Computed values

When Sr₃Fe₂O₅Br₂ (I4/mmm, No. 139) is calculated with r2SCAN + SOC, the MCA constant is -0.27 MJ/m³ and the MAE is -0.17 meV per magnetic atom. We ran r²SCAN on Ba₃Sr₂Ag₂ (C2/m, No. 12) and found that its electronic density of states at the Fermi level N(E_F) is 0.88 per eV per atom and its bare Sommerfeld coefficient is 14.56 mJ/(mol K²). When I-42d MgSiAs2(101) on I-42d ZnSnP2(101), fit 2 is calculated with HSE (remark: not checked against measurements), the hole barrier from MgSiAs₂ into ZnSnP₂ is -0.13 eV and the electron barrier from ZnSnP₂ into MgSiAs₂ is -0.10 eV. We ran r2SCAN + SOC on MoCrC (P21/c) and found that its m_orb(Mo) for M ∥ [2 0 3̄] is -0.002 μB, its m_orb(Cr) for M ∥ [2 0 3̄] is 0.004 μB, its μ_orb of Mo (spins ∥ b) is 0.002 μB and its μ_orb of Cr (spins ∥ b) is -0.001 μB. We ran r²SCAN on zinc-blende ZnSe (F-43m) and found that its Raman scattering efficiency S of the strongest mode is 13 ×10⁻⁹ per cm per sr and its summed Raman efficiency ΣS_i (all peaks) is 13 ×10⁻⁹ per cm per sr. When SrTiIrO₆ (P312, No. 149) is calculated with r²SCAN, the total magnetic moment per atom is 0.0 μ_B/atom. We ran r²SCAN on TiMoNi₁₄ (P4/mmm, No. 123) and found that its magnetic moment at the Ti site is -0.14 μB and its magnetic moment at the Mo site is -0.06 μB. We ran r2SCAN with HSE06 band edges on Mn at the Zn position in silver zinc phosphate (P2₁, No. 4) (2a site (0.06, 0.69, 0.67), in equilibrium with the host's decomposition products) (remark: further charges may be stable) and found that its formation energy at the VBM for charge state +1 is -0.38 eV and its formation energy at the VBM for charge state 0 is 0.78 eV. We ran r2SCAN + SOC on YHfFe₁₀ (Pmmm, No. 47) and found that its yttrium orbital moment m_orb for S ∥ c is -0.006 μB, its hafnium orbital moment m_orb for S ∥ c is -0.055 μB, its μ_orb of Y (spins ∥ b) is -0.005 μB and its μ_orb of Hf (spins ∥ b) is -0.056 μB. We ran r²SCAN on the 193Ir Mössbauer resonance in ZrRuIr₂ (P4/mmm, No. 123) and found that its Ir Mössbauer ΔE_Q is 1.43 mm/s, its electric field gradient (EFG) V_zz at iridium nuclei is 8.08 ×10²¹ V/m² and its (V_xx − V_yy)/V_zz at the Ir site is 0.97. We ran r2SCAN + SOC on TiVMn (Amm2, No. 38) and found that its MCA constant is 0.0081 MJ/m³ and its MAE is 0.0014 meV per magnetic atom. When cubic Bi₄Si₃O₁₂(110) on cubic BeSe(110) is calculated with r2SCAN+rVV10 with HSE06 band edges (remark: this method missed its lab check), the electron barrier from BeSe into Bi₄Si₃O₁₂ is -0.86 eV. When ScZrAu2 (P4/mmm) is calculated with r²SCAN, the electric field gradient (EFG) V_zz at gold nuclei is 5.76 ×10²¹ V/m², the (V_xx − V_yy)/V_zz at the Au site is 0.68, the magnitude of C_Q(Au) is 76.1 MHz and the highest nuclear quadrupole resonance frequency of gold is 40.9 MHz. When cubic GaAs(111)B on cubic AlAs(111)A, coincidence cell 3 is calculated with r2SCAN+rVV10 with HSE06 band edges (remark: not checked against measurements), the electron barrier from AlAs into GaAs is -0.05 eV. Experimentally, the interface of GaAs with AlAs has a conduction band offset of 0.29 eV (AlAs's edge is the higher, 300 K). When yttrium metaphosphate (C222₁, No. 20) (300 K) is calculated with r²SCAN, the phonon thermal conductivity is 1.9 W/m·K, the phonon thermal conductivity of the isotopically pure crystal is 1.9 W/m·K, the phonon thermal conductivity for a grain size of 100 nm is 1.7 W/m·K, the thermal diffusivity of the lattice is 0.93 mm²/s and the C_v-weighted anharmonic phonon linewidth as % of frequency is 2.5. When Rb₂AuF (Pnma, No. 62) is calculated with r2SCAN+rVV10, the electric field gradient (EFG) V_zz at gold nuclei is -2.46 ×10²¹ V/m², the (V_xx − V_yy)/V_zz at the Au site is 0.21, the magnitude of C_Q(Au) is 32.6 MHz and the highest nuclear quadrupole resonance frequency of gold is 16.4 MHz. When dolomite-type SrMg(CO₃)₂ (300 K) is calculated with r²SCAN, the median lifetime of heat-carrying phonons is 1.5 ps. When Sr₃PtAl₃Ge₂ (P6̄2m, No. 189) is calculated with r²SCAN, the electric field gradient (EFG) V_zz at platinum nuclei is -6.54 ×10²¹ V/m² and the (V_xx − V_yy)/V_zz at the Pt site is 0.00. When IrClF₄ (P2₁, No. 4) is calculated with r2SCAN+rVV10, the bandgap calculated with spin–orbit coupling (SOC) is 0.41 eV. When Mg at the Sc position in Y₃ScO₆ (R3̄, No. 148) (Wyckoff position 3a at (0, 0, 0), chemical potentials most favourable to the defect) is calculated with r2SCAN with HSE06 band edges, the formation energy with the Fermi level at midgap is -0.16 eV. When Sr₂FeO₃Br (P4/nmm, No. 129) is calculated with r2SCAN + SOC, the MCA constant is -0.17 MJ/m³ and the MAE is -0.12 meV per magnetic atom. When CrCoIr₆ (P4/mmm, No. 123) is calculated with r2SCAN + SOC, the chromium orbital moment m_orb for S ∥ c is 0.031 μB and the m_orb(Co) for M ∥ [110] is 0.107 μB. We ran r²SCAN on SrAu₂InGa (I4̄m2, No. 119) and found that its magnitude of C_Q(Au) is 136 MHz and its highest nuclear quadrupole resonance frequency of gold is 68.0 MHz. When electrons in the conduction band of LaBi₃S₆ (P2₁/m, No. 11) is calculated with r2SCAN + SOC (remark: The undoped crystal's own electrons and holes change the coefficient by 10 μV/K or more up to 10¹⁸ per cm³ at 900 K, and the second set's often at heavier doping and lower temperature too. Those values hang on the gap, and on giving electrons and holes the same relaxation time. r2SCAN usually makes a gap too narrow. HSE06 gives these bands a gap of 1.32 eV), the 300 K Seebeck coefficient when doped to 1e+21 carriers per cubic centimeter is -8 μV/K. We ran r²SCAN on CaIrInSn (C2/m, No. 12) and found that its magnitude of C_Q(Ir) is 133 MHz and its highest nuclear quadrupole resonance frequency of iridium is 73.0 MHz. We ran r2SCAN+U shifted to the HSE06 gap on MgCo₃FeO₈ (C2/m, No. 12) and found that its birefringence at 589 nm is 0.583. We ran r2SCAN+rVV10 shifted to the HSE06 gap on RbScPuCl₆ (P3̄1c, No. 163) and found that its refractive index at a wavelength of 589 nm is 0.69. When the 193Ir Mössbauer spectrum of Ce7IrBr12 (R-3) is calculated with r²SCAN, the Ir Mössbauer ΔE_Q is 4.83 mm/s, the electric field gradient (EFG) V_zz at iridium nuclei is 31.3 ×10²¹ V/m² and the (V_xx − V_yy)/V_zz at the Ir site is 0.11. When bilayer LuSBr is calculated with r2SCAN+rVV10 (remark: this method failed a lab check: work of separation), the interfacial work of separation is 0.209 J/m². We ran r2SCAN shifted to the HSE06 gap on NaCu2(SeO4)2(OH)2 (C2/m) and found that its computed absorption onset energy minus bandgap is 0.21 eV and its ideal solar cell efficiency η (thickness L = 0.5 μm, direct absorption) is 11.5 %. We ran r²SCAN on a neutral Ta vacancy in L12 TaCo3 (Pm-3m) (Ta-rich) (remark: ends as Co on Ta's site, 4.4 Å from a vacancy of Co) and found that its change in total magnetization is 5 μB. We ran r²SCAN on YHfPt (Pnma) and found that its (V_xx − V_yy)/V_zz at the Hf site is 0.02.